First-principles data

Calculations on infinite-layer CaCuO2 with Boltzmann equation in r2SCAN+U yield a share of the lattice thermal conductivity that is tunnelling between modes at 300 K by the Boltzmann equation in r2SCAN+U of 4.00 % and a mean width of the phonons, as a share of their frequency, at 300 K by the Boltzmann equation in r2SCAN+U of 3.10 %.

With r²SCAN, we obtain for CdMn5Al4As4Se6 (R3m) a formation energy of -0.78 eV/atom.

With r2SCAN+rVV10, we obtain for MgBi2 (I4_122) a bulk modulus of 31 GPa.

Calculations on Er2O2Se (P-3m1) with r²SCAN yield a bulk modulus of 127 GPa.

Calculations on BeB2S4 (I-4) with G0W0@r2SCAN yield a theoretical least direct gap by G0W0 with spin-orbit coupling of 3.78 eV and a theoretical excess of the least direct gap over the band gap by G0W0 with spin-orbit coupling of 0.00 eV.

With r²SCAN, we obtain for Mn3Al6C2 (C2) a formation energy of -0.14 eV/atom.

With r2SCAN+rVV10, we obtain for CsSrAsSe4 (P2_1) a density of 4.42 g/cm³, an energy above competing phases of -5 meV/atom and a cohesive energy of 3.50 eV/atom.

With r²SCAN, we obtain for LiVMoN3 (P6_3mc) (remark: the magnetic order is undecided) a largest atomic moment of 0.25 μB, a magnetisation of 0.00 T, a size of the spin polarisation at Fermi level of 0.00 % and a lead of parallel spins over the best other order of -2 meV per magnetic atom.

With r²SCAN, we obtain for Cs2PbGe (2 1 1) (I-4c2) (remark: perhaps lowered by a distortion) a surface energy of 0.22 J/m2.

Calculations on SmTiN2 (Pmmn) with r²SCAN (remark: 4f moments left out) yield a net magnetic moment of 0.00 μB/atom.

Calculations on BiSb2Te3 (0001) (P-3m1) with r2SCAN+rVV10 yield a work function of 4.55 eV.

With r²SCAN, we obtain for ordered Ga0.75Al0.25P (P-43m) a net magnetic moment of 0.00 μB/atom.

Calculations on KSr2Ta3O9 (P-3m1) with r²SCAN yield a width of the clear window above the lowest plasmon of 2.98 eV, a width of the hyperbolic range of photon energy of 0.00 eV, a chroma C* of 89, a lightness L* of 56, a redness a* of 62 and a yellowness b* of 64.

Calculations on CuTaO3 (R-3c) with r2SCAN+rVV10 yield a formation energy of -2.28 eV/atom.

Calculations on PbSn5O12 (Cmmm) with r2SCAN+rVV10 yield a density of 7.45 g/cm³, an energy above competing phases of 7 meV/atom and a cohesive energy of 4.83 eV/atom.

With HSE, we obtain for olivine-type Ca2GeO4 a theoretical least direct gap of 5.57 eV, a theoretical band gap with spin-orbit coupling of 5.46 eV, a density of 3.54 g/cm³ and an energy above competing phases of -44 meV/atom. As measured, Ca2GeO4 (Pnma) has a density of 3.53 g/cm³ (γ, olivine type).

Calculations on CaV4O11 (Cmcm) with r²SCAN yield a volume of 15.4 Å³/atom.

Calculations on ScZr3N4 (Pm-3m) with r²SCAN yield a density of 6.55 g/cm³, an energy above competing phases of 5 meV/atom, a cohesive energy of 7.06 eV/atom and a states at Fermi level of 0.28 per eV per atom.

With HSE, we obtain for PbCoSiO4 (P6_3) (temperature: 300) a share of the heat-carrying phonons' scattering that is by four-phonon collisions at 300 K by the Boltzmann equation in HSE06 of 19.7 % and a free path beyond which half of the heat is carried at 300 K by the Boltzmann equation in HSE06 of 19.1 nm.

Calculations on CuAl3Se (R-3m) with r²SCAN yield a volume of 19.4 Å³/atom.

Calculations on Ba2RuH6 (Fm-3m) with HSE yield a theoretical band gap of 3.20 eV.

Calculations on K2AgSbS4 (Pnn2) (temperature: 300) with Boltzmann equation in PET-MAD, on a structure that the potential relaxed and DFT didn't yield a mean width of the phonons, as a share of their frequency, at 300 K by the Boltzmann equation in a learned potential of 8.85 %.

Calculations on Cu2Ta4O11 (P2_1/c) with r2SCAN+U yield a free path beyond which half of the heat is carried at 300 K by the Boltzmann equation in r2SCAN+U of 4.5 nm, a mean lattice thermal conductivity with one isotope of each element at 300 K by the Boltzmann equation in r2SCAN+U of 1.64 W/(m K) and a share of the heat-carrying phonons' scattering that is by four-phonon collisions at 300 K by the Boltzmann equation in r2SCAN+U of 20.1 %.

Calculations on GaSn2Bi (I-42d) with r2SCAN+rVV10, for the best-conducting or the mean polarisation (remark: above a zero of ε1 at 0.27 eV that is too damped to count) yield an energy of the lowest plasmon for the best-conducting or the mean polarisation of 12.93 eV.

Calculations on AgGaSiS4 (1 0 0) (I-4) with r²SCAN yield an ionization energy of 6.53 eV.

Calculations on Sc3MgAl7Ge (1 1 3) (Pmmm) with r²SCAN yield a surface energy of 1.19 J/m2.

With r²SCAN, we obtain for Ir2B (P4_2/mnm) a reflectance at 58.4 nm by TDDFT of 24.7 %, a reflectance at 30.4 nm by TDDFT of 2.74 %, a depth of absorption at 58.4 nm by TDDFT of 4.8 nm and a depth of absorption at 30.4 nm by TDDFT of 12.5 nm.

With a photodiode's simulation (drift-diffusion, with HSE06's gap and AMSET on r2SCAN's bands), we obtain for Cs2CaH4 (I4/mmm) (wavelength: 248, thickness: 2000, diameter: 50, bias: 3, gap: HSE06, bands: semilocal) a photodiode bandwidth of 3.89 GHz, a quantum efficiency at 248 nm of 100 %, a bandwidth-efficiency product of 3.89 GHz and a saturation current density of 195.8 A/cm².

With r²SCAN, we obtain for Li2SrCa2Ge2Te4Se2 (R-3m) an electronic permittivity of 9.11.

Calculations on RbTlGa2Te3 (0 2 1) (C2/m) with r2SCAN+rVV10 yield a surface energy of 0.34 J/m2.

With r²SCAN, we obtain for NaLaAl4Si4 (P2/m) a formation energy of -0.27 eV/atom.

With r²SCAN, we obtain for Sn4As3Se (0 0 1) (I4/mmm) a surface energy of 0.34 J/m2.